{"compound": "NaCaBe2(BO3)2F", "space_group": "Cc", "method": "r2SCAN shifted to the HSE06 gap", "refractive index at 589 nm (along c)": 1.56, "refractive index at 589 nm (along a)": 1.61, "refractive index at 589 nm (along b)": 1.61}
{"compound": "orthorhombic NaHgAuS2", "space_group": "Pccm", "method": "r2SCAN+rVV10 shifted to the HSE06 gap", "refractive index at 589 nm (along a)": 2.54, "refractive index at 589 nm (along b)": 2.81, "refractive index at 589 nm (along c)": 2.71}